At the r2SCAN+rVV10 level, In2SnTe [I-42d] (at 600 K) shows a lattice thermal conductivity of 1.7 W/(m K), a lattice contribution to thermal conductivity in the isotopically pure limit of 1.7 W/(m K), a lattice thermal conductivity κ<sub>L</sub> for 100 nm grains of 1.1 W/(m K), a lattice thermal diffusivity (D<sub>lat</sub>) of 1.5 mm²/s, a constant-volume heat capacity of 1.15 MJ/(m³ K) and a heat-capacity-weighted phonon–phonon linewidth in per cent of frequency of 5.0. At the r2SCAN level, TiRhBi [F-43m] (at 300 K) shows a lattice thermal conductivity of 12 W/(m K), a lattice contribution to thermal conductivity in the isotopically pure limit of 12 W/(m K), a lattice thermal conductivity κ<sub>L</sub> for 100 nm grains of 6.3 W/(m K), a lattice thermal diffusivity (D<sub>lat</sub>) of 6.4 mm²/s, a constant-volume heat capacity of 1.94 MJ/(m³ K) and a heat-capacity-weighted phonon–phonon linewidth in per cent of frequency of 0.64. According to r2SCAN, M′-samarium orthotantalate (temp. 600 K) has a κ<sub>L</sub>,a of 4.2 W/(m K), a κ<sub>L</sub> along b of 3.0 W/(m K) and a lattice part of the thermal conductivity along c of 4.2 W/(m K). According to r2SCAN+rVV10, tetragonal Ba<sub>2</sub>HfSe<sub>2</sub>S<sub>2</sub> [I4/mmm] (temp. 300 K) has a κ<sub>L</sub>,a of 2.7 W/(m K), a κ<sub>L</sub> along b of 2.7 W/(m K) and a lattice part of the thermal conductivity along c of 1.4 W/(m K).